{"compound": "Ta2TiSi3C6", "space_group": "P3m1", "system": "+3% biaxial strain in the (11-20) plane", "method": "r2SCAN meta-GGA", "E_strain [meV per atom]": 28.16, "⟨σ∥⟩ (tension positive) [GPa]": 12.21}
{"compound": "Hf3NbC2Si2", "space_group": "P3m1", "system": "+4.5% uniaxial strain along [1-100], other dimensions held", "method": "PET-OMat-S (machine-learned potential)", "E_strain [meV per atom]": 23.96, "uniaxial normal stress (compression negative) [GPa]": 10.68}
{"compound": "Ge4 Se1 Te3", "space_group": "Pmc21, #26", "system": "+1.5% biaxial strain in the (001) plane", "method": "r²SCAN+rVV10", "E_strain [meV per atom]": 3.576, "⟨σ∥⟩ (tension positive) [GPa]": 1.500}
{"compound": "Co3 Ni1 Si8", "space_group": "Cmmm, #65", "system": "-2.4% biaxial strain in the (001) plane", "method": "PET-OMAD-S (machine-learned potential)", "E_strain [meV per atom]": 15.33, "⟨σ∥⟩ (tension positive) [GPa]": -8.466}
{"compound": "Cd7 S1 Te6", "space_group": "R3m, #160", "system": "+1% biaxial strain in the (0001) plane, other dimensions held", "method": "r2SCAN meta-GGA", "E_strain [meV per atom]": 1.584, "⟨σ∥⟩ (tension positive) [GPa]": 0.931}
{"compound": "K2NiF4-type Ca2GeO4", "space_group": "I4/mmm, #139", "system": "+0.5% uniaxial strain along [110]", "method": "mBEEF", "E_strain [meV per atom]": 0.053, "uniaxial normal stress (compression negative) [GPa]": 1.529}
{"compound": "In5N2Sb3", "space_group": "Imm2", "system": "+1.6% uniaxial strain along [010], other dimensions held", "method": "PET-OMAD-S (machine-learned potential)", "E_strain [meV per atom]": 1.860, "uniaxial normal stress (compression negative) [GPa]": 1.598}
{"compound": "A15 W", "system": "-1.5% uniaxial strain along [110], other dimensions held", "method": "GFN1-xTB (tight binding)", "E_strain [meV per atom]": 4.904, "uniaxial normal stress (compression negative) [GPa]": -6.216}